| Compound | Symmetry | System | Functional | Remark | Result |
|---|---|---|---|---|---|
| oxygen vacancy near the a-ZrO2/a-Al2O3 interface | - | 3.0 Å into the amorphous Al2O3 from interface 1, at a site bonded to 3 Al | r2SCAN | one site in one model; not converged with the cell's size; a lower structure may be missing; the same calculation in HSE06 missed its lab check | effective correlation energy U (charge +1) -0.69 eV |
| an O vacancy with added F near the interface of amorphous HfO2 on amorphous InGa3Zn2O8 | - | 2.5 Å into the amorphous InGa3Zn2O8 from interface 1 | r2SCAN | one site in one model; shallow levels aren't counted | stable charge across the gap of amorphous InGa3Zn2O8 1 e |
| gaseous SnH3(SMe) | - | name: trihydrido(methanethiolato)tin | r²SCAN-D4//ωB97X-D3(BJ) | not checked against measurements | vertical ionization energy 8.72 eV; adiabatic ionization energy 8.43 eV; adiabatic electron affinity 0.36 eV; anion vertical detachment energy 1.59 eV |
| dissociation of adsorbed MoOBr3 into adsorbed MoBr3 and O on O-precovered Mo(110) (8.0 O atoms per nm²) | - | 1.12 nm² cell | r²SCAN+rVV10//rev-vdW-DF2 | the same calculation in rev-vdW-DF2 missed its lab check on clean surfaces' barriers; the layer rearranges into a higher form than its reference, and a lower one may exist; the barrier may be far too high, as the top wasn't joined to the reactant; no saddle, as the path falls straight to the products | energy of the proposed path's top above the adsorbed reactant 0.54 eV |
| Lu-doped wurtzite GaN with Lu on 8.33% of cation sites | - | stress-free, one quasi-random Ga44Lu4N48 cell, single domain | PBEsol | the same calculation in r2SCAN+rVV10 missed its lab check | piezoelectric constant d33 4.4 pm/V; piezoelectric constant d31 -2.1 pm/V; piezoelectric constant d15 -3.4 pm/V; piezoelectric constant d33,f of a clamped film (along c) 3.04 pm/V |
| 4H-SiC | P63mc | Cr on C's site, 4H polytype, quasi-cubic (k) C site, charge +1, 3 unpaired electrons, Cr relaxed off the site, like an interstitial beside a vacancy, no free-carrier scattering, averaged over directions | r²SCAN + T-matrix and Boltzmann transport | this method missed its lab check on dopants that give free carriers; the defect's scattering is probably a little low; leaves out scattering by the defect's spin or reorientation | lattice thermal conductivity at 300 K (1e17 defects/cm³) 426 W/(m K); lattice thermal conductivity at 300 K (1e18 defects/cm³) 404 W/(m K); lattice thermal conductivity at 300 K (1e19 defects/cm³) 304 W/(m K); lattice thermal conductivity at 300 K (1e20 defects/cm³) 153 W/(m K) |
| SiClF3 adsorbed on Si-terminated ZrSi2(021) (axes c < a < b) | - | - | rev-vdW-DF2 | this method missed its lab check on binding energies | harmonic free energy of adsorption at 10 Pa (200 °C) 0.91 eV; harmonic free energy of adsorption at 10 Pa (300 °C) 1.14 eV; harmonic free energy of adsorption at 10 Pa (400 °C) 1.36 eV |
| Br in place of one Pt atom 4.6 Å below the Pt(111) surface | - | - | RPBE on rescaled rev-vdW-DF2 geometries | the same calculation in rev-vdW-DF2 missed its lab check on pure metals | substitution energy (Br taken from gaseous HBr minus ½ H2, Pt returned to solid Pt) 3.47 eV |
| gaseous VEtCl3⁻ | - | triplet, anion of: trichloro(ethyl)vanadium | ωB97X-D3(BJ) | - | Hirshfeld charge on the V atom 0.24 e; Hirshfeld charge on the ethyl ligand -0.25 e; Hirshfeld charge on each Cl atom -0.33 e; Hirshfeld spin population on the V atom 1.87; Hirshfeld spin population on the ethyl ligand -0.01; Hirshfeld spin population on each Cl atom 0.05 |
| Pca2_1 Hf0.5Zr0.5O2 (011) slab in vacuum (8 cation layers) | - | polar axis c, Hf and Zr in alternate planes, at +1.5% biaxial strain, bare, faces named by its polarization as cut | one-shot HSE06 on r²SCAN+rVV10 orbitals and geometries | not checked against measurements; the film left that phase as it relaxed, and what it became depends on the search | excess energy per surface area (mean of both faces, relative to the equally strained crystal) 1.263 J/m²; energy relative to the bulk monoclinic (P21/c) phase without strain 463.3 meV per cation |
| rammelsbergite (nickel diarsenide) | Pnnm, no. 58 | r2SCAN structure, axes c < a < b | r²SCAN + Boltzmann transport with a constant relaxation time | this method missed its lab check on Hall coefficients for a constant mean free path; the mean Hall coefficient's sign depends on the scattering that is assumed | ordinary weak-field Hall coefficient at 295 K (negative if electron-like) (field along a) 3.02 ×10⁻¹⁰ m³/C; ordinary weak-field Hall coefficient at 295 K (negative if electron-like) (field along b) 1.81 ×10⁻¹⁰ m³/C; ordinary weak-field Hall coefficient at 295 K (negative if electron-like) (field along c) -2.50 ×10⁻¹⁰ m³/C; ordinary weak-field Hall coefficient at 295 K (negative if electron-like) (averaged over directions) 0.778 ×10⁻¹⁰ m³/C |
| transition state of the gas-phase ligand exchange RhCp(CO)2 + AlCl3 → RhCl(CO)2 + AlCpCl2 | - | singlet path, step 1 of 2 | ωB97X-D3(BJ) | - | Al-C distance (bond that the reaction forms) 2.08 Å; Al-C Mayer bond order (bond that the reaction forms) 0.70 |
| WO3 | P21/c | Y on W's site | r2SCAN | this charge state isn't settled | distance from the Y atom to its nearest neighbour, O (charge -1) 2.11 Å; displacement of the Y atom from the lattice site (charge -1) 0.17 Å; distance from the Y atom to its nearest neighbour, O (charge -3) 2.13 Å; displacement of the Y atom from the lattice site (charge -3) 0.07 Å |
| Cu5Lu | F-43m, no. 216 | r2SCAN structure | LAK | - | mean Fermi velocity 4.45 ×10⁵ m/s |
| zinc blende GeSi | F-43m, no. 216 | point defect V_{Si}, an ordered alloy, charge -2, spin 1, about C3v symmetry, nucleus: Ge with 4 Si at 2.40 to 2.41 Å, 4.1 Å from the atom with the most spin, mean of 3 alike | r²SCAN on HSE06 geometries | the ground state is unsure | net spin on the atom (in its Voronoi cell) 0.024 electrons |
| amorphous In-Zn oxide (In:Zn = 1:3) | - | In atom (with a share of the trapped electrons; neighbours O at 2.13, 2.15, 2.27 and 2.35 Å; nearest metal Zn at 2.70 Å; 6.16 Å from the defect) at interstitial H (charge -1; as a hydroxyl; nearest metals Zn at 2.4 Å, In at 2.5 Å, Zn at 2.6 Å, In at 2.6 Å and Zn at 2.8 Å) | LAK ΔSCF on r²SCAN geometries | not checked against measurements; a learned potential made the glass; metals trap two of the electrons, and in HSE06 such forms are almost never as stable as charge +1; includes a lasting rearrangement of the glass; without the cell's charged background, about 0.2 eV higher per unit of positive charge | core-level In 3d binding-energy shift (relative to its element's mean in the defect-free film) -0.40 eV |
| amorphous In-Zn oxide (In:Zn = 2:1) | - | O atom (bonded to 1 In and 2 Zn at 1.88 to 2.10 Å), defect-free, quenched sample 1 | HSE06 on r²SCAN geometries | such values missed their lab check; a learned potential made the glass | quadrupole coupling C_Q of ¹⁷O 4.41 MHz |
| I4/mmm Pt2Si(112) with one adsorbed Cl atom per cell | - | 137 Å² surface cell | LAK + Boltzmann transport | the same calculation in r2SCAN missed its lab check on pure metals | diffuseness 1 - p of electron scattering (share of drift momentum lost, 0 if specular) 0.844; added resistivity times thickness per surface of a thick film (averaged over current directions) 25.29 μΩ cm nm; added resistivity times thickness per surface of a thick film (current along [11-1]) 21.65 μΩ cm nm; added resistivity times thickness per surface of a thick film (current along [1-10]) 28.91 μΩ cm nm; diffuse-scattering cross-section per defect 5.9 Å²; rise in resistivity times thickness over the clean surface's, scaled to one defect per nm² 1.78 μΩ cm nm |
| GaMe3 adsorbed on bare Co(0001) | - | coverage 1.19 per nm², reacted: split into GaCH3 (on Co) and 2 × CH3 (on Co), 2 Ga-C bonds opened | r²SCAN+rVV10 | this method missed its lab check; other products may be lower | reactive adsorption energy from the gas (negative if exothermic) -2.81 eV |
| clean W(110) | - | reaction [C5H7O2]* + HfCp(NMe2)3 → NMe2* + [C5H7O2]Hf(C5H5)(NMe2)2* (HfCp(NMe2)3 = (cyclopentadienyl)tris(dimethylamido)hafnium) at a full inhibitor layer of acetylacetone (enol) (bound by Hacac → C5H7O2* + ½ H2; 2.7 per nm²), 1.48 nm² cell, gas at 10 Pa | transition-state theory on optB88-vdW//r²SCAN+rVV10 | not checked against measurements; from a constrained structure, not a true saddle; with estimated vibrations | log10 of the rate constant of the reaction from the adsorbed state in s⁻¹ (250 °C) -35.4 |
| (-1 1 11)//(-7 7 5) asymmetric tilt boundary between CsCl-type RuAl grains misoriented by 55.9° about [110] | - | - | LAK + Landauer transport | the same calculation in r2SCAN missed its lab check on pure metals' clean boundaries; a form of nearly equal energy has another resistance | specific resistance 1.27 fΩ m²; mean electron reflection probability (incident from the (-1 1 11) grain) 61.0 %; mean electron reflection probability (incident from the (-7 7 5) grain) 64.2 %; Landauer conductance per area 0.4934 ×10¹⁵ S/m² |
| AlZr3 | Pm-3m, no. 221 | - | RPBE | not checked against measurements | Schottky defect formation energy per formula unit (defects far apart) 8.03 eV; antisite pair formation energy (defects far apart) 1.58 eV; Al Frenkel pair formation energy (defects far apart) 5.83 eV |
| In-Ga-Zn oxide (amorphous, 3:1:1 metal atomic ratio) | - | H atom (neighbours In at 1.81 Å (which has 4 O), Ga at 1.85 Å (4 O); nearest O at 2.28 and 2.51 Å) at interstitial H (charge -1; as H on metal; nearest metals In at 1.8 Å, Ga at 1.9 Å, In at 2.8 Å, In at 3.0 Å and In at 3.2 Å) | HSE06 on r²SCAN geometries | such values missed their lab check, which had only other elements; a learned potential made the glass; usually not the lowest form at this charge | quadrupole coupling C_Q of ²H 0.062 MHz; field-gradient asymmetry η 0.24 |
| β-Si3N4(0001) surface with OH and NH densities of 6.0 and 6.0 nm⁻², respectively | - | dimethylbis(methylcyclopentadienyl)hafnium adsorbed, 1.50 nm² cell, gas at 10 Pa | transition-state theory on r²SCAN+rVV10 | not checked against measurements; the slab has a lower form | log10 of the equilibrium fractional coverage by the intact molecule, ignoring reactions (250 °C) -7.3 |